Calculated properties

At the DFT (PBEsol) level, the (11-20) face of MgPb3S4 in R-3m (10.1 Å film) shows an ionization potential of 4.5 eV. According to DFT (PBEsol), the point defect Bi_Ti (11-fold site) in ω-titanium (1 in 36) has a substitution energy of 0.2 eV. At the PET-MAD-S 1.6 (machine-learned potential) level, Tl4InBr5 in I4/m shows an energy of formation of -1.0 eV per atom. At the TASK level, a slab cut parallel to the (010) plane of GaAlN2 (about 8 Å thick, with In for the outermost Ga) shows an ionization potential of 3.4 eV. According to r2SCAN meta-GGA, Ta4CN in C2/m has a volume of 14 Å³ per atom. According to DFT (PBEsol), NH4At in P-43m has a mean electron mass of 0.21 electron masses. At the HISS level, the point defect V_Hg[0] (site 2 of 2) in MgCdHgS3 in Cm (24-atom cell) shows a calculated widest gap near the Fermi level of 1.332 eV, a calculated gap between filled and empty levels of 0.193 eV, a net spin moment of the cell of 2 μB and a largest spin moment on one atom of 0.498 μB. According to GFN1-xTB (tight binding), SnSi7C8 in Fmm2 has a shear modulus (Hill average) of 126.9 GPa, a Young's modulus (Hill average) of 313.3 GPa, a Poisson's ratio (Hill average) of 0.235 and a Vickers hardness (empirical estimate) of 19.16 GPa. According to TM, GaAl5P3Sb3 in Pmm2 has an energy of formation of -0.2 eV per atom. According to r2SCAN meta-GGA, the (110) face of Hf2RuRh in P4/mmm (4.5 Å film) has a surface energy of 1.9 J/m². At the r2SCAN meta-GGA level, the (0001) face of Nb2W4Mo3 in P-3m1 (8.2 Å film) shows a density of states within about 0.2 eV of the Fermi level of 0.812 states/eV per atom. At the DFT (PBEsol) level, the (11-20) surface of ScRu2CoGa4 in R-3m (10.6 Å film) shows a density of states within about 0.2 eV of the Fermi level of 0.592 states/eV per atom. According to r2SCAN+SOC, the (0001) face of La2Pd6B in R-3m (10.3 Å film) (remark: doubtful) has a work function of 3.8 eV. According to DFT (PBEsol), CoPtNiSi3 in R3m has an energy of formation of -0.4 eV per atom. According to r2SCAN meta-GGA, the (11-20) face of PdNi3 in R-3m (7.7 Å film) has a work function of 4.4 eV. At the DFT (PBEsol) level, Cd4Sn4SeS5Te2 in I4mm (remark: doubtful: the cell and its end members may not have kept one structure) shows an energy of mixing from Cd2Sn2Se3Te and Cd2Sn2S3Te in the P4mm structure of 6.007 meV/atom. According to vdW-DF-cx, the (110) face of Heusler HfNi2Al in Fm-3m (10.6 Å film) has a work function of 4.2 eV. According to mBEEF, Ge4Se3Te in P21/m has a mean electron mass of 0.28 electron masses. At the r2SCAN meta-GGA level, Re substituting for Sn in Sr2PbO4-type Cd2SnO4 (1 in 4) (remark: doubtful: differences from other cells or methods may come from unequal k-meshes, smearings or other settings) shows a largest spin moment on one atom of 1.705 μB. At the DFT (PBEsol) level, Cd8PS5Te2 in P-42m (far pair) shows an interaction energy of the pair (negative for attraction) of 0.114 eV. At the SCAN+rVV10 level, the (10-10) face of WPt3 in P63/mmc (9.5 Å film) shows a density of states within about 0.2 eV of the Fermi level of 0.702 states/eV per atom. At the r2SCAN meta-GGA level, Ba3SiCl2 in Immm shows a lattice constant a of 4.802 Å, a lattice constant b of 6.561 Å and a lattice constant c of 13.89 Å. At the HSEsol level, Cu2HgSiSeTe3 in Cm shows a calculated band gap of 0.6 eV. At the DFT (PBEsol) level, YRuZn2 in I4/mmm shows a lowest optical phonon at the zone centre (negative if imaginary) of 109.9 cm⁻¹.